Formula	Space group	Case	Functional	Remark	Result
Ti6ZnTe2	P-62m	(10-10) surface, 18.3 Å film	DFT-PBEsol	-	work function 3.72 eV
tetragonal Sc3Zr	P4/mmm, tetragonal	-	PET-OMat-S (machine-learned potential)	-	volume 24.1 Å³ per atom
ε-Ti2N	P42/mnm	-	DFT (LDA)	-	density of states within about 0.4 eV of the Fermi level 0.529 states/eV per atom
VSnPtS6	Cm	sheet, 1 layer	DFT-PBEsol	doubtful	electron affinity 5.85 eV
tetragonal Au9AgIn2	P4/mmm, tetragonal	-	SG4	-	density of states within about 0.4 eV of the Fermi level 0.323 states/eV per atom
tetragonal PdNiSn4(101)	P4/mmm, tetragonal	3.7 Å thick film	DFT (r2SCAN)	doubtful	work function 4.31 eV
trigonal CaPtGe	P31m, trigonal	Ge-site Sn (Sn_Ge), substituted fraction x = 1/9	DFT (r2SCAN)	-	lattice constant a 7.105 Å; lattice constant c 4.070 Å; mean distance from the doped site to its 4 nearest neighbours 2.781 Å; change in volume per atom 1.512 %
tetragonal ordered Hf0.5Zr0.5O2	I41/amd, tetragonal	neutral Zr antisite on the Hf site (Zr_Hf), periodic cell with 24 atoms	DFT-PBEsol	-	theoretical widest gap near the Fermi level 3.420 eV; theoretical gap between filled and empty levels 3.420 eV